DFT results

We ran PET-OMAD-S (machine-learned potential) on the (001) surface plane of rock-salt YSe (Fm-3m) (film thickness 17.1 Å) and found that its E_surf is 0.48 J m-2.
We ran DFT-PBE on the (11-20) surface plane of HfWC (P3m1) (film thickness 7.7 Å) (remark: doubtful: it includes the strain energy of another functional's geometry) and found that its E_surf is 2.94 J m-2.
When the (11-20) surface plane of ZnSnCTe (R3m) (film thickness 3.8 Å) is calculated with WC, the E_surf is 0.52 J m-2.
When the (10-10) surface plane of NiAs-type CrSb (P63/mmc) (film thickness 13.7 Å) is calculated with r2SCAN+rVV10 (remark: doubtful: it includes the strain energy of another functional's geometry), the E_surf is 1.16 J m-2.
We ran DFT-r2SCAN on the (11-20) surface of MgZnPI (P3m1) (8.5 Å film) (remark: doubtful: it includes the strain energy of another functional's geometry) and found that its E_surf is 0.35 J m-2.
When the (010) surface plane of Ge5SSe2Te2 (Cm) (film thickness 6.0 Å) is calculated with MACE-MPA-0 (machine-learned potential) (remark: doubtful: the cell's symmetry or starting geometry may have kept it from a lower structure), the E_surf is 0.28 J m-2.
When the (001) surface plane of C54 TiGe2 (Fddd) (film thickness 10.9 Å) is calculated with PET-OMat-S (machine-learned potential), the E_surf is 1.33 J m-2.
When the (0001) surface of InCu3O2 (R-3m) (13.0 Å film) is calculated with RPBE (remark: doubtful: it includes the strain energy of another functional's geometry), the E_surf is -0.01 J m-2.